Computed values

| Formula | Space group | Case | Theory | Remark | Formation energy [eV] |
|---|---|---|---|---|---|
| trigonal Pt1 S6 Sn2 | P-3m1, no. 164 | neutral Sn antisite on the Pt site (SnPt), supercell size: 36 atoms, reference: pure elements | PET-OMat-S+D3(BJ) (machine-learned potential) | - | -0.30 |
| MoPtNi | Imm2 | neutral Mo-on-Ni antisite, 27-atom cell, from the pure elements | r2SCAN | - | 1.08 |
| Cd3Zn3TeS2Se3 | P31m | neutral Te-on-Se antisite, 36-atom cell, from the pure elements | PBE | - | 0.42 |
| Au (gold) | - | neutral interstitial C atom (C<sub>i</sub>), supercell size: 27 atoms, reference: pure elements | AM05 | doubtful: it includes the strain energy of another functional's geometry | 3.80 |
| rhombohedral Ge1 Sb2 Se2 Te2 | R3m, no. 160 | neutral vacancy on the Te sublattice (VTe) (3-fold site), supercell size: 28 atoms, reference: pure elements | SevenNet-l3i5 (machine-learned potential) | doubtful: it includes the strain energy of another functional's geometry | 1.05 |
| hexagonal C2 Nb1 Si1 | P6<sub>3</sub>mc, no. 186 | neutral vacancy on the Nb sublattice (VNb), supercell size: 32 atoms, reference: pure elements | PET-MAD-S 1.6 (machine-learned potential) | - | 3.92 |
| Tl4GeSnF12 | P-3m1 | neutral Cu interstitial, 36-atom cell, from the pure elements | vdW-DF-cx | doubtful: it includes the strain energy of another functional's geometry | 3.88 |
| cubic silver oxide | Pn-3m, no. 224 | neutral vacancy on the Ag sublattice (VAg), 24-atom supercell, Ag-rich conditions | r2SCAN | doubtful: it includes the strain energy of another functional's geometry | 0.75 |
| wurtzite magnesium telluride | P6<sub>3</sub>mc, no. 186 | neutral vacancy on the Te sublattice (VTe), 36-atom supercell, Te-rich conditions | PET-OMat-S (machine-learned potential) | - | 3.60 |
| Nb3Ir | Pm-3n | neutral Ir vacancy, 32-atom cell, Ir-rich | PBEsol | - | 5.26 |
| trigonal Al1 Ga1 N2 | P3m1, no. 156 | neutral interstitial Cu atom (Cu<sub>i</sub>), 32-atom supercell at +2% equibiaxial strain parallel to (0001), pure elements as reservoirs | PET-MAD-S 1.6 (machine-learned potential) | - | 3.84 |
| InGa3N4 | P3m1 | neutral N vacancy (site 2 of 4), 32-atom cell, from the pure elements | r2SCAN | - | 3.85 |
| In3GaP4 | P3m1 | neutral P vacancy (site 3 of 8), 48-atom cell, from the pure elements | LDA | doubtful: it includes the strain energy of another functional's geometry | 3.26 |
| tetragonal H2 Mg1 Ni1 | P4/mmm, no. 123 | neutral vacancy on the Ni sublattice (VNi), (001) biaxial strain ε = +1% (indexed on the ordered crystal's axes), 32 atoms per cell, elemental reference states | MACE-MPA-0 (machine-learned potential) | - | 0.34 |
| monoclinic Pd2 Pt1 Si4 Ti1 | Pm, no. 6 | neutral Pd antisite on the Ti site (PdTi), supercell size: 32 atoms, reference: pure elements | MS2 | doubtful: it includes the strain energy of another functional's geometry | 1.17 |
| wurtzite magnesium oxide | - | neutral vacancy on the O sublattice (VO), 36-atom supercell, O-rich conditions | MACE-MPA-0 (machine-learned potential) | - | 6.65 |